crystal, system, functional, remark, result
"P21/c ZrO2 with 3.12% of the cations replaced by Cd, charge-balanced by O vacancies at 1.56% site concentration", "no applied stress, one SQS realization with cell contents Zr31CdO63", r2SCAN+rVV10, not checked against measurements, computed band gap (counting any defect levels) 3.9 eV
polar o-Hf0.5Zr0.5O2 with 3.12% of the cations replaced by Ca and 1.56% of the O sites left vacant as compensation, "(001) thin film, in-plane biaxial strain +1%, one Zr16Hf15CaO63 quasirandom supercell, homogeneous ferroelectric switching with the path passing through the tetragonal polymorph", HSE06 on r2SCAN+rVV10 geometries, "the tetragonal structure is no minimum here, so the path may pass by others", computed band gap (at the transition state) 5.4 eV
polar orthorhombic (Pca21) ZrO2, stress-free, DFT (r2SCAN), -, computed band gap 4.4 eV
"Y–Ti co-doped polar o-phase ZrO2 (Pca2_1) with Y on 6.25% and Ti on 3.12% of cation sites, compensated by vacancies on 1.56% of O sites", "no applied stress, one SQS realization with cell contents Zr29Y2TiO63", r2SCAN+rVV10, not checked against measurements, computed band gap (counting any defect levels) 3.1 eV
"tetragonal (P42/nmc) HfO2 co-doped with La on 6.25% and Y on 6.25% of the cation sites, with compensating vacancies on 3.12% of the O sites", "no applied stress, one SQS realization with cell contents Hf28La2Y2O62", DFT (LDA), "not checked against measurements; the tetragonal cell is distorted, and is tetragonal only on average", computed band gap (counting any defect levels) 4.2 eV
monoclinic (P21/c) ZrO2 with Al on 6.25% of the cation sites and compensating vacancies on 1.56% of the O sites, "clamped to the polar phase's (001) plane at +2% biaxial strain, in its own lowest orientation, one quasi-random Zr30Al2O63 cell", HSE06 on r2SCAN+rVV10 geometries, not checked against measurements, computed band gap (counting any defect levels) 5.3 eV
"La–Gd co-doped polar o-phase HfO2 (Pca2_1) with La on 3.12% and Gd on 3.12% of cation sites, compensated by vacancies on 1.56% of O sites", "zero stress, one Hf30LaGdO63 SQS supercell, best unconstrained minimum-energy path found for switching 32 f.u.", HSE06 on r2SCAN+rVV10 geometries, 4f levels left out, computed band gap (at the transition state) 5.2 eV
rutile TiO2 with 1 Ti replaced by Al and 1 by Ta in a supercell of 8 formula units, "coherent (110) epitaxy on RuO2, most stable of the configurations tested, Cm", DD-PBE0 on r2SCAN+rVV10 geometries, not checked against measurements; for one orientation of the dopants, computed band gap 3.4 eV
antipolar Pbca polymorph of ZrO2 co-substituted with gadolinium (6.25% of metal sites) and scandium (6.25% of metal sites) and compensated by oxygen vacancies (3.12% of oxygen sites), "no applied stress, one SQS realization with cell contents Zr28Gd2Sc2O62", DFT-PBEsol, not checked against measurements; 4f levels left out, computed band gap (counting any defect levels) 3.6 eV
polar o-Hf0.5Zr0.5O2 with 6.25% of the cations replaced by Ga and 1.56% of the O sites left vacant as compensation, "(111) layer under equibiaxial strain of +1%, one Hf15Zr15Ga2O63 special quasi-random cell, domain-wall-free switching with interchange of spacer and polar sublayers", HSE06 on r2SCAN+rVV10 geometries, -, computed band gap (at the transition state) 5.3 eV
"wurtzite Al0.75Sc0.25N doped with Hf (6.25% of cation sites), charge-compensated by cation vacancies (2.08% of cation sites)", "no applied stress, one SQS realization with cell contents Al32Sc12Hf3N48", r2SCAN+rVV10, the same calculation in HSE06 missed its lab check, computed band gap (counting any defect levels) 2.9 eV
perovskite-type SrTiO3 co-doped on the Ti sublattice with 1 Ga and 1 Nb per 4 formula units, "lowest in energy of the arrangements tried, cell shape and volume relaxed, space group P4", DD-PBE0 on r2SCAN+rVV10 geometries, not checked against measurements, computed band gap 3.2 eV
"monoclinic HfO2 (P21/c) alloyed with Si and Ce at 6.25% and 6.25% of the metal sites, respectively", "no applied stress, one SQS realization with cell contents Hf28Si2Ce2O64", r2SCAN+rVV10, not checked against measurements, computed band gap (counting any defect levels) 2.4 eV
"polar orthorhombic (Pca21) HfO2 with Zr on 75% of the cation sites, with the dopants filling adjacent cation planes in turn, normal to the polar phase's b axis", "stress-free, Zr24Hf8O64 cell, lowest unconstrained path found for polarization reversal in 32 formula units", HSE06 on r2SCAN+rVV10 geometries, -, computed band gap (at the transition state) 5.8 eV
calcium-doped cubic rocksalt Al0.67Sc0.33N (6.25% of cation sites) with a compensating nitrogen deficiency of 2.08% of the N sites, "no applied stress, one SQS realization with cell contents Al29Sc16Ca3N47", HSE06 on r2SCAN+rVV10 geometries, this method missed its lab check, computed band gap (counting any defect levels) 1.7 eV
polar orthorhombic (Pca21) ZrO2 with Sr on 3.12% of the cation sites and compensating vacancies on 1.56% of the O sites, "(111) film at -3% biaxial strain, one quasi-random Zr31SrO63 cell, lowest unconstrained path found for polarization reversal in 32 formula units", HSE06 on r2SCAN+rVV10 geometries, -, computed band gap (at the transition state) 5.1 eV